DFT results

1. (111) facet of In₂O₃ in the bixbyite structure, hydroxylated to 3.4 bridging OH per nm², surface O atom (bonded to 2 H and In; donating an H bond to O; 0.5 Å above the adsorbate-free surface's top heavy atom) beside reacted acetylacetone (enol) (split into C5H7O2 (on In) and H (on O)), coverage 0.56 per nm²: PBEsol ΔSCF on r²SCAN+rVV10 geometries (remark: other products may be lower) O 1s core-level binding energy (CLBE, from the surface's pre-adsorption vacuum level, aligned to one measured peak) 537.66 eV, ΔBE(O 1s) vs. the substrate peak 3.60 eV
2. a-HfO₂ functionalized with OH at 6.7 groups/nm², surface O atom (bonded to H and Hf, and to Hf of the adsorbate; donating an H bond to O; 1.4 Å below the adsorbate-free surface's top heavy atom) beside the adsorbed product of the step O-H* + O-HfCl3* → (O)2HfCl2* + HCl (earlier: HfCl4 binds at O-H and loses Cl as HCl), coverage 0.84 per nm²: HSE06 ΔSCF on r²SCAN+rVV10 geometries (remark: its lab check passed, but had no case like this; one small patch, and a learned potential made the glass; the product may have lower forms) O 1s core-level binding energy (CLBE, from the surface's pre-adsorption vacuum level, aligned to one measured peak) 536.20 eV, ΔBE(O 1s) vs. the substrate peak 1.85 eV